First-principles data

[ωB97M-V/SMD//B3LYP-D4] the second intermediate in the aqueous cleavage of the Ta-O bond of TaO(OH)2-OTaO(OH)2 (a cluster model of Ta2O5) by F⁻, 4 further explicit waters, etchant at 1 mol/L, a path on which the metal first binds the new group; at this point: with the bond whole and a new group other than water on the metal: Ta-O Wiberg bond order (bond to the leaving group) = 0.44, intrinsic atomic orbital charge on the central Ta = 2.03 e, intrinsic atomic orbital charge on the leaving O = -0.82 e, Ta-F Wiberg bond order (new bond) = 0.57
[ωB97M-V/SMD//B3LYP-D4] the third transition state in the aqueous cleavage of the Ta-O bond of TaO(OH)2-OTaO(OH)2 (a cluster model of Ta2O5) by HF2⁻ with NH4⁺, 3 further explicit waters, etchant at 1 mol/L, its parts already together, a path on which the metal first binds the new group; at this point: 2 H transfers: Ta-O Wiberg bond order (bond to the leaving group) = 0.69, intrinsic atomic orbital charge on the central Ta = 2.05 e, intrinsic atomic orbital charge on the leaving O = -0.84 e
[ωB97M-V/SMD//B3LYP-D4] the third intermediate in the aqueous cleavage of the Ta-O bond of TaO(OH)2-OTaO(OH)2 (a cluster model of Ta2O5) by H3PO4, 4 further explicit waters, etchant at 1 mol/L, a path on which the metal first binds the new group; at this point: with the bond whole and a new group other than water on the metal: Ta-O Wiberg bond order (bond to the leaving group) = 0.46, intrinsic atomic orbital charge on the central Ta = 2.00 e, intrinsic atomic orbital charge on the leaving O = -0.81 e